Computed values

At the optB88-vdW level, the (10$\bar{1}$0) facet of LiTaZr (space group P6$_{3}$/mmc) (12.4 Å thick film) shows a work function of 2.98 eV.
According to PET-OMat-S (machine-learned potential), the (010) facet of Si$_{6}$VW$_{2}$ (space group Immm) (7.8 Å thick film) has a surface energy of 2.25 J/m2.
According to PBEsol, the (100) facet of NiPt$_{2}$Te$_{3}$ (space group C2/m) (8.3 Å thick film) has a surface energy of 0.62 J/m2.
According to MEAM (force field), the (11-20) surface of FePd (space group R-3m) (5.4 Å film) has a surface energy of 2.01 J/m2.
At the r2SCAN level, Cu2NiO4 (space group Imma) shows a density of states within about 0.4 eV of the Fermi level of 0.596 states/eV per atom.
At the LDA level, a 2D sheet of InTe (indium monotelluride) shows an electron affinity of 4.38 eV.
According to r2SCAN+rVV10, a 2D sheet of GeS$_{2}$Se$_{2}$Sn (space group Pm) (N = 3 layers) (remark: doubtful) has an ionization energy of 5.81 eV.
At the r2SCAN+D3(BJ) level, the (11$\bar{2}$0) facet of LiNbO3-type lithium tantalate (7.7 Å thick film) shows a surface energy of 1.77 J/m2.
At the non-SCC DFTB+LJ (tight binding) level, the (110) facet of cubic diamond (carbon) (H-terminated 7.5 Å slab) shows a calculated smallest direct gap of 8.367 eV. Measurements on bulk C (diamond, Fd-3m) find a smallest direct gap of 7.2 eV (298 K).
According to LDA, the Ta$_{Hf}$ defect (next to 2 C and 4 N) in CHf$_{2}$N (space group P$\bar{1}$) (on 1 of 16 sublattice sites) has a density of states within about 0.4 eV of the Fermi level of 0.240 states/eV per atom.
At the PBE+D3(BJ) level, the S$_{Cl}$ defect in ClPZr (space group P3m1) (biaxial ε$_{∥}$ = +0.8% on (0001), doping level 1/9) shows a calculated widest gap near the Fermi level of 1.403 eV and a calculated gap between filled and empty levels of 0.000 eV.
At the LDA level, the (10$\bar{1}$0) facet of CoGaHf (space group P$\bar{6}$2m) (11.9 Å thick film) shows a density of states within about 0.2 eV of the Fermi level of 0.725 states/eV per atom.
According to PET-OMat-S (machine-learned potential), BiNiP (space group Pca2$_{1}$) has a volume of 18.5 Å³/atom.
According to SevenNet-l3i5 (machine-learned potential), the Sb$_{Pb}$ defect in galena (lead sulfide) (on 1 of 16 sublattice sites) has a substitution energy of 0.91 eV.
At the HSE06@PBE level, the (001) facet of ClNaO$_{3}$ (space group P2$_{1}$/m) (18.7 Å thick film) shows an ionization energy of 7.85 eV.
According to PBE+D3(BJ), Ga$_{2}$SSe (space group P3m1) has a volume of 23.1 Å³/atom.
At the PBEsol level, the (001) facet of fcc lanthanum (5.1 Å thick film) shows a surface energy of 0.86 J/m2.
At the r2SCAN level, the (100) surface of HfO2 (space group P42/nmc) (3.6 Å film) (remark: doubtful: it includes the strain energy of another functional's geometry) shows a surface energy of 1.13 J/m2.
At the r2SCAN level, SnGe2SiO8 (space group P-1) shows a calculated band gap of 2.51 eV.
At the PET-MAD-S 1.6 (machine-learned potential) level, the (101) surface of theta-Al2Cu (space group I4/mcm) (7.5 Å film) shows a surface energy of 1.25 J/m2.
According to PBEsol, CsRb3Se6 (space group Cm) has a volume of 33.1 Å³/atom.
At the SevenNet-l3i5 (machine-learned potential) level, a neutral Mo vacancy (site 1 of 2) in MoAs (space group P63/mmc) (32-atom cell, Mo-rich) shows a formation energy of -0.47 eV.
At the PET-MAD-S 1.6 (machine-learned potential) level, CuPt-ordered AsIn$_{2}$P shows a volume of 27.0 Å³/atom.
According to PBEsol, the Si$_{In}$ defect in AlInN$_{2}$ (space group R3m) (on 1 of 7 sublattice sites) has a substitution energy of -2.56 eV.